Computed values

Task: estimate the PET-OMAD-S (machine-learned potential) result for GaLiSi (F-43m).
Answer: longitudinal speed of sound in a polycrystal 5.793 km/s, transverse speed of sound in a polycrystal 3.458 km/s and elastic Debye temperature 446.1 K

Task: estimate the PBEsol result for cubic AlSb (uniaxial strain ∥ [110]: +3%).
Answer: longitudinal speed of sound in a polycrystal 4.619 km/s, transverse speed of sound in a polycrystal 2.630 km/s and elastic Debye temperature 281.5 K
In the lab, unstrained AlSb (F-43m) shows a longitudinal speed of sound of 4.91 km/s and a transverse speed of sound of 2.84 km/s. In the lab, unstrained AlSb (zincblende, F-43m) shows a Debye temperature of 292 K (300 K).

Q: What does PET-OMAD-S (machine-learned potential) give for GaAl3P4 (P-43m)?
A: The longitudinal speed of sound in a polycrystal is 7.067 km/s, the transverse speed of sound in a polycrystal is 3.940 km/s and the elastic Debye temperature is 478.1 K.

Task: estimate the PET-OMAD-S (machine-learned potential) result for Pb3Ca (Pm-3m).
Answer: longitudinal speed of sound in a polycrystal 2.524 km/s, transverse speed of sound in a polycrystal 1.261 km/s and elastic Debye temperature 137.5 K

Task: estimate the PBEsol result for AlInN2 (R-3m) (under +1.12% shear between [1-100] and [0001]).
Answer: longitudinal speed of sound in a polycrystal 7.626 km/s, transverse speed of sound in a polycrystal 4.457 km/s and elastic Debye temperature 674.1 K

Task: estimate the PET-OMAD-S (machine-learned potential) result for B2 GaIr.
Answer: longitudinal speed of sound in a polycrystal 4.473 km/s, transverse speed of sound in a polycrystal 2.137 km/s and elastic Debye temperature 298.6 K

Task: estimate the PBEsol result for GaBNP (P3m1) (+1.2% (0001) biaxial strain).
Answer: longitudinal speed of sound in a polycrystal 8.406 km/s, transverse speed of sound in a polycrystal 5.155 km/s and elastic Debye temperature 740.7 K

Task: estimate the PBEsol result for CsCl-type RuV.
Answer: longitudinal speed of sound in a polycrystal 6.395 km/s, transverse speed of sound in a polycrystal 3.032 km/s and elastic Debye temperature 430.9 K